## a shorted capacitor of wurtzite Al0.67Sc0.33N (0001) between Pt(111) electrodes, 8 cation planes thick, ordered alloy with zigzag chains of the rarer cation, fcc Pt strained to fit the film, abrupt single-domain model, with Sc in place of all the outermost cations at its top interface, polarized toward the top interface, at the interface that the polarization points away from
r2SCAN+rVV10 results
remark: not checked against measurements
areal density of contacts from the film's N to the electrode's Pt: 10.9 per nm²
shortest length of contacts from the film's N to the electrode's Pt: 2.09 Å
mean length of contacts from the film's N to the electrode's Pt: 2.11 Å
areal density of contacts from the film's Sc to the electrode's Pt: 14.5 per nm²
shortest length of contacts from the film's Sc to the electrode's Pt: 2.68 Å
mean length of contacts from the film's Sc to the electrode's Pt: 3.33 Å